Simulation summary

Compound & Symmetry & System & Method & Remark & Result \\
\hline
PoAl$_2$S$_4$ & #87 & - & r2SCAN & - & hole eff. mass (directional harmonic avg.) 0.993 mₑ \\
TiVWSi$_6$ & #42 & - & r2SCAN-L & doubtful: it includes the strain energy of another functional's geometry & formation energy -0.2 eV/atom \\
GaAl2BN4 & I-42m & -3% biaxial strain in the (001) plane & PBEsol & - & direction-averaged n(0) 2.271; birefringence Δn (n$_e$ − n$_o$) -0.041 \\
Rb2HfFBr5 & I4mm & - & PBEsol & without LO-TO splitting & highest optical phonon frequency at Γ 561 cm-1 \\
MgGeS$_2$ & #186 & - & r2SCAN+rVV10 & - & a-axis length 3.834 Å; unit-cell parameter c 14.21 Å; mass per unit volume 2.958 g/cm^3; average nearest-neighbor distance 2.461 Å \\
PbSnSSe & #160 & +0.8% [1$\bar{1}$00] uniaxial strain & r2SCAN & - & a-axis length 4.261 Å; unit-cell parameter c 41.64 Å; mass per unit volume 6.681 g/cm^3; average nearest-neighbor distance 2.884 Å; minimum first-shell distance around S 2.812 Å; first-shell S bond distance (max.) 3.102 Å \\
AgCuMgSiSe$_4$ & #82 & - & SCAN+rVV10 & - & calculated E$_g$ (direct) 1.101 eV \\
Sc$_8$LiMg$_3$ & #8 & - & LDA & doubtful: it includes the strain energy of another functional's geometry & ΔH$_{mix}$ relative to Sc$_2$Mg (Cmcm) and Sc$_2$Li (Cmcm) 3.344 meV/atom \\